compound, space group, case, functional, remark, total spin moment m_s of the cell [μ_B], max. atomic spin moment m_s [μ_B]
CuGaMg2Se4, "I-42m, no. 121", "As replacing Se (As_Se), on 1 of 20 sublattice sites", PBEsol+D3(BJ), "doubtful: the moment doesn't fit the electron count, so bands are partly filled on this k-mesh", 0.893, 0.261